According to DD-RSH-CAM, Zn-site Ir in cubic MgZn7Se8 (F-43m) (an ordered alloy, on the 4b site with 4 Se neighbours at a mean 2.47 Å) has a d_NN(Ir–Se) at q = -1 of 2.45 Å and an Ir off-site displacement, q = -1 of 0.27 Å.